First-principles data

Calculations on TiFePt2 (P4/mmm) with r2SCAN yield a D_calc of 14.28 g cm⁻³, a formation energy with respect to competing phases of 14 meV/atom, an energy of cohesion of 5.94 eV atom⁻¹ and a DOS at the Fermi level of 0.37 per eV per atom.